First-principles data

| Formula | Space group | Case | Functional | Remark | Result | experiment |
|---|---|---|---|---|---|---|
| wurtzite-kesterite Cu$_{2}$ZnSiS$_{4}$ | - | vacancy on the sulfur sublattice (VS), 2a (0.62, 0.14, 0.99) | DD-RSH-CAM | - | transition level above valence band (+2/0) 0.68 eV; transition level below conduction band (+2/0) 3.05 eV; transition level above valence band (0/-1) 2.74 eV; transition level below conduction band (0/-1) 0.99 eV; transition level above valence band (-1/-2) 2.94 eV; transition level below conduction band (-1/-2) 0.80 eV | - |
| wurtzite GaP | P63mc | Mg on Ga's site | hybrid DFT (HSE06) | - | transition level above valence band (0/-1) 0.06 eV; transition level below conduction band (0/-1) 2.11 eV | GaP (F-43m): defect level above the valence band = 60 meV (for Mg, acceptor, Ga site, low temperature); GaP (zincblende, F-43m): defect level above the valence band = 0.0599 eV (for Mg, shallow acceptor, Ga site) |
| Lu2Ti4O11 | C2/c | Lu on Ti's site, site 8f at 0.03 0.48 0.4 | r2SCAN with HSE06 band edges | further charges may be stable | zero phonon line (electron capture at charge 0) 3.83 eV; relaxation energy (electron capture at charge 0) 1.23 eV; mean phonon energy (electron capture at charge 0) 56 meV; lower bound on the Huang Rhys factor (electron capture at charge 0) 21.8; classical barrier to nonradiative capture (electron capture at charge 0) 1.38 eV; emission peak if radiative (electron capture at charge 0) 2.60 eV | - |
| V$_{8}$N (110) surface | P4$_{2}$/mnm, #136 | outermost layer a half-occupied layer of V, subsurface V$_{4}$N$_{2}$ | DFT (r2SCAN) | - | work function 3.87 eV | - |
| Sr$_{2}$Mn(PO$_{4}$)(P$_{2}$O$_{7}$) | P2$_{1}$/c, #14 | (011) surface, outermost layer SrO$_{4}$, subsurface O, from the bulk band edges | hybrid DFT (HSE06) | - | electron affinity 4.77 eV | - |
| o-HfO$_{2}$ | Pca2$_{1}$, #29 | substitutional scandium impurity at the hafnium site (ScHf) | hybrid DFT (HSE06) | the host may rearrange around Sc_Hf(+1); shallow levels aren't counted | highest stable charge 1 e | - |
| FeTaTe$_{3}$ (101) surface | P2$_{1}$/m, #11 | outermost layer Te, subsurface Te and Ta | r2SCAN+rVV10 | - | work function 5.01 eV | - |
| ferroelectric KH$_{2}$PO$_{4}$ | - | neutral vacancy on the phosphorus sublattice (VP), P-rich growth conditions | DFT (r2SCAN) | - | formation energy 10.59 eV | - |
| 3R-MoSe$_{2}$ | - | molybdenum interstitial ($\mathrm{Mo_{i}}$), at the allowed chemical potentials that minimize its formation energy | r2SCAN+rVV10 with HSE06 band edges | - | formation energy with Fermi level at valence band top (charge -2) 6.93 eV; formation energy with Fermi level at valence band top (charge -3) 8.86 eV | - |
| 4H-SiC | - | substitutional chromium impurity at the carbon site (CrC), Wyckoff position 2a at (0, 0, 0.19), chemical potentials most favourable to the defect | r2SCAN with HSE06 band edges | further charges may be stable | formation energy with Fermi level in mid gap 6.23 eV | - |
| Ge$_{3}$Si$_{13}$ | P1, #1 | substitutional phosphorus impurity at the germanium site (PGe), 1a (0, 0, 0) | r2SCAN with HSE06 band edges | further charges may be stable | transition level above valence band (+1/0) 1.08 eV; transition level below conduction band (+1/0) 0.03 eV | - |
| CuAlTeS | Cc | (110) surface, ending in Te over Al, from the bulk band edges | DFT (r2SCAN) | - | electron affinity 3.56 eV | - |
| SrY2F8 | C2/m | neutral F vacancy, site 8j at 0.19 0.14 0.57, F-rich | DFT (r2SCAN) | - | unrelaxed formation energy 6.90 eV; change of net moment 1 μB | - |
| CdGaAsS | R3m, #160 | arsenic on the sulfur site (AsS) | r2SCAN with HSE06 band edges | further charges may be stable | unpaired electrons (charge 0) 1; unpaired electrons (charge -1) 0.00 | - |
| CuAuGa2O4 | P-6m2 | (10-10) surface, ending in AuO2 over 2 Ga, from the bulk band edges | DFT (r2SCAN) | - | electron affinity 4.52 eV | - |
| Zn$_{2}$SiO$_{4}$-III | Pnma, #62 | vacancy on the zinc sublattice (VZn) | r2SCAN with HSE06 band edges | - | zero phonon line (electron capture at charge -1) 2.34 eV; relaxation energy (electron capture at charge -1) 1.19 eV; mean phonon energy (electron capture at charge -1) 75 meV; lower bound on the Huang Rhys factor (electron capture at charge -1) 15.9; classical barrier to nonradiative capture (electron capture at charge -1) 0.28 eV; emission peak if radiative (electron capture at charge -1) 1.15 eV | - |